Computed values

Crystal, Case, Functional, Remark, Result
"HfO2:(Al,F) in the polar Pca2₁ phase, 3.12% cation-site Al and 1.56% anion-site F", "0 GPa, Hf31AlO63F quasirandom supercell, single configuration, single domain, 1-axis on the long axis, 3-axis on the polarization vector as defined from cubic fluorite", r²SCAN, not checked against measurements, elastic constant C11 355 GPa; elastic constant C22 408 GPa; elastic constant C33 406 GPa; elastic constant C23 132 GPa; elastic constant C13 100 GPa; elastic constant C12 134 GPa
Ge (Fd-3m) with Sn on 0.463% of the Ge sites (2.0×10²⁰ cm⁻³), "periodic array of neutral dopants, at the undoped r2SCAN lattice, no spin-orbit coupling, conduction band edge taken at L", r²SCAN, not checked against measurements, energy separation of the Γ valley from the lowest conduction band minimum in the undoped crystal -0.062 eV; doping shift ΔEΓ − ΔEc of the CB valley at Γ relative to the band edge 0.002 eV; energy separation of the Δ valley at 0.81 ΓX from the conduction band edge in the undoped material 0.346 eV; (EΔ − Ec)_doped − (EΔ − Ec)_undoped for the conduction valley at k = 0.81 ΓX -0.006 eV
α-cristobalite SiO2(101) with 4.9 single Si-OH groups per nm², "etch step (*O)2SiF2 + CF2(g) → (*O)SiF2-CF2-*O (CF2 inserting into the Si-O back bond; once the site has reacted with 1 HF), 1.63 nm² surface cell", transition-state theory on HSE06-D3(BJ)//r2SCAN+rVV10, r2SCAN+rVV10 missed its lab check on barriers, "log10 of the rate per empty site in s⁻¹ for gas-phase reactant at 1 Torr crossing the barrier at 25 °C -5.1; log10 of the rate per empty site in s⁻¹ for gas-phase reactant at 1 Torr crossing the barrier at 250 °C -2.6; log10 of the rate per empty site in s⁻¹ for gas-phase reactant at 1 Torr crossing the barrier at 600 °C -1.1; log10 k_ads→TS (s⁻¹) at 25 °C, adsorbed state as reactant 0.0; log10 k_ads→TS (s⁻¹) at 250 °C, adsorbed state as reactant 4.7; log10 k_ads→TS (s⁻¹) at 600 °C, adsorbed state as reactant 7.2"
CHCHCHCHCHC* + O* → CCHCHCHCHC* + OH* step on the (111) surface of Rh, -, rev-vdW-DF2, -, d(C–H) at the transition state for the bond being cleaved 1.43 angstrom; transition-state H–O distance for the bond being formed 1.28 angstrom; magnitude of the TS imaginary frequency with the slab atoms held fixed 1715 cm-1; net atomic Bader charges summed over the adsorbate in the transition state -1.20 e; zero-point energy correction to the forward activation energy -0.15 eV
ligand-exchange pathway from RhCl3 + AlH3 to RhHCl2 + AlH2Cl in the gas phase, -, collision theory for hard spheres 5 Å across, "not checked against measurements; no saddle was found, and the real rate may be far lower; needs a change of spin, so may be far slower; the pair may be trapped as a complex", "common logarithm of an upper bound on the second-order rate constant in cm³/molecule/s (100 °C, singlet reaction path, infinite-pressure limit) -9.4; common logarithm of an upper bound on the second-order rate constant in cm³/molecule/s (200 °C, singlet reaction path, infinite-pressure limit) -9.3; common logarithm of an upper bound on the second-order rate constant in cm³/molecule/s (300 °C, singlet reaction path, infinite-pressure limit) -9.3; common logarithm of an upper bound on the second-order rate constant in cm³/molecule/s (400 °C, singlet reaction path, infinite-pressure limit) -9.2"
"Co(0001), with a full layer of H in fcc hollows versus amorphous SiO2 with 4.1 OH per nm²", "initial uptake of HfCl4 with no inhibitor, partial pressure of the precursor: 10 Pa", transition-state theory on optB88-vdW//r2SCAN+rVV10 (no better than guessing on published processes), "r2SCAN+rVV10 missed its lab check on sticking probabilities; first steps on ideal surfaces, not a film's selectivity; one patch of a glass that a learned potential made; the limits are for a further step that takes 1 s or no time; the slab has a lower form; this approach missed its lab check on selectivity; uptake on H-covered Co may be too high", lower limit of log10 of the uptake rate on H-covered Co over that on SiO2 (150 °C) -23.0; lower limit of log10 of the uptake rate on H-covered Co over that on SiO2 (250 °C) -21.8; lower limit of log10 of the uptake rate on H-covered Co over that on SiO2 (350 °C) -21.0; upper limit of log10 of the uptake rate on H-covered Co over that on SiO2 (150 °C) -11.1; upper limit of log10 of the uptake rate on H-covered Co over that on SiO2 (250 °C) -9.9; upper limit of log10 of the uptake rate on H-covered Co over that on SiO2 (350 °C) -9.0
reaction Ir(MeCp)(cod)(g) + 75/2 N2O(g) → Ir(s) + 14 CO2(g) + 75/2 N2(g) + 19/2 H2O(g), "cod: 1,5-cyclooctadiene", ωB97M(2) with measured sublimation enthalpies, the same calculation in ωB97M-V missed its lab check, ΔHr at 298 K -113.65 eV
1L WS2 covered by amorphous HfO2, Hf atom (bonded to 5 O at 1.93 to 2.43 Å and 1 S at 2.94 Å; 1.4 Å into the amorphous HfO2 from the interface) in a stack, PBEsol ΔSCF on HSE06+D3(BJ) geometries, atoms' shifts narrowly missed their lab check; one small model of the interface; the frozen core made Hf's shifts 21% too large in test molecules, Hf 4f BE shift (reference: mean peak position inside the amorphous HfO2 film) -0.15 eV; initial-state Hf 4f core-level shift with respect to the average line position inside the a-HfO2 -0.13 eV; Hf 4f final-state shift vs. the mean BE inside the a-HfO2 layer -0.02 eV
otherwise bare amorphous Al2O3 slab carrying 0.9 adsorbed HF per nm², "reaction HF(g) → HF(surface, split or whole), 1.11 nm² surface cell", rev-vdW-DF2//r2SCAN+rVV10, "not checked against measurements; a rebuilt layer, which a real surface needn't reach; one patch of a glass that a learned potential made", mean ΔE_rxn from zero up to this coverage -2.65 eV
polar o-phase (Pca21) HfO2 (100) film with 6 layers of metal ions and vacuum on both sides, "polar c axis, 1 O replaced with Cl (2 Cl per O) on each face of a 25 Å² surface cell", r2SCAN+rVV10, not checked against measurements; the k-mesh can miss a band edge, mean ionization potential (IP) of the top and bottom surfaces 8.32 eV; E_vac − E_CBM averaged over both faces 4.07 eV; calculated band gap Eg (counting any surface states) 4.25 eV
"gas-to-solid reaction forming one MoSi2(s) from MoBr4(g) and 8 SiH2Cl2(g), with 4 SiCl4(g), 2 SiBr2(g) and 8 H2(g) as by-products", -, optB88-vdW//rev-vdW-DF2, "this method missed its lab check, putting depositions too far uphill", electronic energy of reaction -0.62 eV; reaction free energy at 200 °C with each gas at 1 bar -2.96 eV; reaction free energy at 300 °C with each gas at 1 bar -3.36 eV; reaction free energy at 400 °C with each gas at 1 bar -3.78 eV
the reaction Ru(cod)(CO)3* + O* → Ru(CO)3* + cyclo[CH(O)CH2CH2CHCHCH2CH2CH]* on Ru(0001), "cod: 1,5-cyclooctadiene", harmonic transition-state theory on optB88-vdW//rev-vdW-DF2, "the same calculation in rev-vdW-DF2 missed its lab check on barriers; the barrier may be too low, as DFT didn't follow the whole path; a much lower path may exist; only an estimate, as no saddle converged", "log10 of the reverse rate constant in s⁻¹ at 300 °C, per site at unit coverages -12.3"